Formula & Case & Theory & Remark & Harmonic wavenumber [cm-1] \\
\hline
(101)-oriented alpha-cristobalite SiO$_2$ with 4.9 Q3 Si-OH surface sites per nm² & band of the Si-O stretch of OH bonded to Si (the lower in wavenumber of 2 such; one mode per cell) at the reacting site before the step O-Mo(NMe2)3* → O-MoH(NMe2)2* + MeN=CH2 (earlier: Mo(NMe2)4 binds at O-H and loses NMe2 as HNMe2), 1.6 nm² surface cell & GGA-PBEsol & such values missed their lab check in r2SCAN+rVV10 & 891 \\